DFT results

Task: estimate the scalar-relativistic PBE0 result for an isolated pair of neutral Kr and Ta atoms (lowest electronic state found, relative to the separate atoms) (remark: not checked against measurements; lacks spin-orbit coupling, which matters here).
Answer: E_int at R = 1.8 Å 9.191 eV, E_int at R = 2 Å 4.126 eV, E_int at R = 2.2 Å 1.861 eV, E_int at R = 2.4 Å 0.880 eV, E_int at R = 2.6 Å 0.456 eV and E_int at R = 2.8 Å 0.259 eV

Q: What does scalar-relativistic r²SCAN give for an isolated pair of neutral Rh and Te atoms (lowest electronic state found, relative to the separate atoms) (remark: not checked against measurements)?
A: The E_int at R = 0.8 Å is 649.4 eV, the E_int at R = 0.9 Å is 408.0 eV, the E_int at R = 1 Å is 262.8 eV, the E_int at R = 1.1 Å is 170.7 eV, the E_int at R = 1.2 Å is 109.6 eV and the E_int at R = 1.3 Å is 69.39 eV.

Task: estimate the scalar-relativistic r²SCAN result for an isolated pair of neutral Zr and Cd atoms (lowest electronic state found, relative to the separate atoms) (remark: not checked against measurements; r2SCAN's free Zr atom has a configuration that isn't the lowest in CCSD(T)).
Answer: E_int at R = 1.1 Å 138.8 eV, E_int at R = 1.2 Å 91.84 eV, E_int at R = 1.3 Å 61.74 eV, E_int at R = 1.4 Å 42.01 eV, E_int at R = 1.5 Å 28.89 eV and E_int at R = 1.6 Å 19.83 eV

Q: What does scalar-relativistic LDA give for the Li + F system (two neutral atoms in free space) (zero of energy at infinitely separated atoms, lowest electronic state obtained) (remark: not checked against measurements)?
A: The E_int at R = 1.2 Å is -4.821 eV.

Q: What does scalar-relativistic r²SCAN give for the Be + Sn system (two neutral atoms in free space) (zero of energy at infinitely separated atoms, lowest electronic state obtained) (remark: not checked against measurements)?
A: The E_int at R = 0.9 Å is 64.70 eV, the E_int at R = 1 Å is 42.58 eV, the E_int at R = 1.1 Å is 28.76 eV, the E_int at R = 1.2 Å is 19.71 eV, the E_int at R = 1.3 Å is 13.54 eV and the E_int at R = 1.4 Å is 9.209 eV.

Task: estimate the scalar-relativistic r²SCAN result for the Ar + Bi system (two neutral atoms in free space) (zero of energy at infinitely separated atoms, lowest electronic state obtained) (remark: not checked against measurements; lacks spin-orbit coupling, which matters here).
Answer: E_int at R = 1.6 Å 21.68 eV, E_int at R = 1.8 Å 10.84 eV, E_int at R = 2 Å 5.691 eV, E_int at R = 2.2 Å 3.278 eV, E_int at R = 2.4 Å 2.187 eV and E_int at R = 2.6 Å 1.274 eV

Task: estimate the scalar-relativistic CCSD(T) result for the Pd + Os system (two neutral atoms in free space) (zero of energy at infinitely separated atoms, lowest electronic state obtained) (remark: not checked against measurements).
Answer: E_int at R = 0.4 Å 7853.6 eV and E_int at R = 1 Å 248.7 eV

Q: What does scalar-relativistic LDA give for an isolated pair of neutral La and Ta atoms (lowest electronic state found, relative to the separate atoms) (remark: not checked against measurements; lacks spin-orbit coupling, which matters here)?
A: The E_int at R = 1.1 Å is 186.3 eV, the E_int at R = 1.2 Å is 118.6 eV, the E_int at R = 1.3 Å is 74.89 eV, the E_int at R = 1.4 Å is 46.74 eV, the E_int at R = 1.5 Å is 27.76 eV and the E_int at R = 1.6 Å is 15.33 eV.

Task: estimate the scalar-relativistic CCSD(T) result for an isolated pair of neutral B and Ne atoms (lowest electronic state found, relative to the separate atoms) (remark: not checked against measurements).
Answer: E_int at R = 0.7 Å 49.03 eV, E_int at R = 0.8 Å 28.24 eV, E_int at R = 0.9 Å 16.82 eV, E_int at R = 1 Å 10.50 eV, E_int at R = 1.1 Å 6.922 eV and E_int at R = 1.2 Å 4.838 eV

Task: estimate the scalar-relativistic r²SCAN result for the Y + Ba system (two neutral atoms in free space) (zero of energy at infinitely separated atoms, lowest electronic state obtained) (remark: not checked against measurements).
Answer: E_int at R = 1.4 Å 62.88 eV, E_int at R = 1.5 Å 43.81 eV, E_int at R = 1.6 Å 30.42 eV, E_int at R = 1.8 Å 14.22 eV, E_int at R = 2 Å 6.252 eV and E_int at R = 2.2 Å 2.459 eV

Task: estimate the scalar-relativistic CCSD(T) result for the P + Ir system (two neutral atoms in free space) (zero of energy at infinitely separated atoms, lowest electronic state obtained) (remark: not checked against measurements; lacks spin-orbit coupling, which matters here).
Answer: E_int at R = 0.9 Å 199.5 eV, E_int at R = 1 Å 122.5 eV, E_int at R = 1.1 Å 74.69 eV, E_int at R = 1.2 Å 44.49 eV, E_int at R = 1.3 Å 25.32 eV and E_int at R = 1.4 Å 13.20 eV

Task: estimate the scalar-relativistic Hartree-Fock result for the He + Sb system (two neutral atoms in free space) (zero of energy at infinitely separated atoms, lowest electronic state obtained) (remark: not checked against measurements).
Answer: E_int at R = 0.1 Å 6849.2 eV, E_int at R = 0.125 Å 4731.0 eV, E_int at R = 0.15 Å 3451.5 eV, E_int at R = 0.2 Å 2060.1 eV, E_int at R = 0.25 Å 1334.5 eV and E_int at R = 0.3 Å 894.9 eV

Q: What does scalar-relativistic r²SCAN give for an isolated pair of neutral Cs and Re atoms (lowest electronic state found, relative to the separate atoms) (remark: not checked against measurements)?
A: The E_int at R = 0.4 Å is 8702.1 eV, the E_int at R = 0.45 Å is 6031.3 eV, the E_int at R = 0.5 Å is 4331.1 eV, the E_int at R = 0.6 Å is 2398.3 eV, the E_int at R = 0.7 Å is 1382.8 eV and the E_int at R = 0.8 Å is 822.0 eV.

Task: estimate the scalar-relativistic CCSD(T) result for an isolated pair of neutral Na and Cs atoms (lowest electronic state found, relative to the separate atoms) (remark: not checked against measurements).
Answer: E_int at R = 0.6 Å 686.2 eV, E_int at R = 0.7 Å 426.0 eV, E_int at R = 0.8 Å 264.2 eV, E_int at R = 0.9 Å 166.9 eV, E_int at R = 1 Å 109.4 eV and E_int at R = 1.1 Å 74.75 eV

Q: What does scalar-relativistic Hartree-Fock give for the Si + Ar system (two neutral atoms in free space) (zero of energy at infinitely separated atoms, lowest electronic state obtained) (remark: not checked against measurements)?
A: The E_int at R = 1 Å is 82.34 eV, the E_int at R = 1.1 Å is 55.52 eV, the E_int at R = 1.2 Å is 37.02 eV, the E_int at R = 1.3 Å is 24.70 eV, the E_int at R = 1.4 Å is 16.59 eV and the E_int at R = 1.5 Å is 11.26 eV.

Task: estimate the scalar-relativistic PBE0 result for an isolated pair of neutral Na and V atoms (lowest electronic state found, relative to the separate atoms) (remark: not checked against measurements).
Answer: E_int at R = 0.45 Å 764.4 eV, E_int at R = 0.5 Å 552.6 eV, E_int at R = 0.6 Å 309.8 eV, E_int at R = 0.7 Å 190.4 eV, E_int at R = 0.8 Å 126.0 eV and E_int at R = 0.9 Å 86.24 eV

Task: estimate the scalar-relativistic ωB97M-V result for an isolated pair of neutral Sr and Bi atoms (lowest electronic state found, relative to the separate atoms) (remark: not checked against measurements; lacks spin-orbit coupling, which matters here).
Answer: E_int at R = 1.8 Å 15.68 eV, E_int at R = 2 Å 7.582 eV, E_int at R = 2.2 Å 3.387 eV, E_int at R = 2.4 Å 1.299 eV, E_int at R = 2.6 Å 0.132 eV and E_int at R = 2.8 Å -0.464 eV

Q: What does scalar-relativistic CCSD(T) give for the Si + Hg system (two neutral atoms in free space) (zero of energy at infinitely separated atoms, lowest electronic state obtained) (remark: not checked against measurements)?
A: The E_int at R = 1.1 Å is 85.70 eV, the E_int at R = 1.2 Å is 55.20 eV, the E_int at R = 1.3 Å is 35.97 eV, the E_int at R = 1.4 Å is 23.55 eV, the E_int at R = 1.5 Å is 15.37 eV and the E_int at R = 1.6 Å is 9.913 eV.

Q: What does scalar-relativistic r²SCAN give for the Tc + Sn system (two neutral atoms in free space) (zero of energy at infinitely separated atoms, lowest electronic state obtained) (remark: not checked against measurements; r2SCAN's free Tc atom has a configuration that isn't the lowest in CCSD(T))?
A: The E_int at R = 1.8 Å is 6.227 eV, the E_int at R = 2 Å is 0.338 eV, the E_int at R = 2.2 Å is -2.059 eV and the E_int at R = 2.4 Å is -2.854 eV.

Q: What does scalar-relativistic r²SCAN give for the Hf + Os system (two neutral atoms in free space) (zero of energy at infinitely separated atoms, lowest electronic state obtained) (remark: not checked against measurements)?
A: The E_int at R = 0.45 Å is 7241.1 eV, the E_int at R = 0.5 Å is 5087.5 eV, the E_int at R = 0.6 Å is 2572.5 eV, the E_int at R = 0.7 Å is 1383.4 eV, the E_int at R = 0.8 Å is 778.5 eV and the E_int at R = 0.9 Å is 448.5 eV.

Task: estimate the scalar-relativistic ωB97M-V result for the S + Cr system (two neutral atoms in free space) (zero of energy at infinitely separated atoms, lowest electronic state obtained) (remark: not checked against measurements).
Answer: E_int at R = 0.2 Å 7416.9 eV, E_int at R = 0.25 Å 4752.5 eV, E_int at R = 0.3 Å 3122.1 eV, E_int at R = 0.35 Å 2121.5 eV, E_int at R = 0.4 Å 1497.4 eV and E_int at R = 0.45 Å 1084.6 eV

Task: estimate the scalar-relativistic Hartree-Fock result for an isolated pair of neutral Ne and Te atoms (lowest electronic state found, relative to the separate atoms) (remark: not checked against measurements).
Answer: E_int at R = 1.1 Å 56.92 eV, E_int at R = 1.2 Å 36.15 eV, E_int at R = 1.3 Å 23.45 eV, E_int at R = 1.4 Å 15.62 eV, E_int at R = 1.5 Å 10.72 eV and E_int at R = 1.6 Å 7.629 eV

Task: estimate the scalar-relativistic Hartree-Fock result for the Cr + Tl system (two neutral atoms in free space) (zero of energy at infinitely separated atoms, lowest electronic state obtained) (remark: not checked against measurements).
Answer: E_int at R = 0.7 Å 775.9 eV, E_int at R = 0.8 Å 460.5 eV and E_int at R = 0.9 Å 287.6 eV

Task: estimate the scalar-relativistic LDA result for the Nb + W system (two neutral atoms in free space) (zero of energy at infinitely separated atoms, lowest electronic state obtained) (remark: not checked against measurements; lacks spin-orbit coupling, which matters here).
Answer: E_int at R = 1.1 Å 123.6 eV, E_int at R = 1.2 Å 71.57 eV, E_int at R = 1.3 Å 39.51 eV, E_int at R = 1.4 Å 19.71 eV, E_int at R = 1.5 Å 7.667 eV and E_int at R = 1.6 Å 0.611 eV